MACE-MPA-0 (machine-learned potential) predicts that Na2TlPO4(100) (No. 121) (8.4 Å film) has an E_surf of 0.54 J m⁻².
HSE06 gives an Au atom occupying a Rh lattice site (Au(Rh)) (site 2 of 2) in VRh6Al (No. 123) (1 in 24) a DOS near E_F (about ±0.4 eV) of 0.473 states/eV per atom.
PBEsol gives a neutral O vacancy (V(O)) in ScCu6O8 (No. 225) (30-atom cell) a DOS near E_F (about ±0.4 eV) of 0.462 states/eV per atom.
BEEF-vdW gives ordered PbSe0.8Te0.2(110) (No. 139) (12.4 Å film) an IP of 4.59 eV.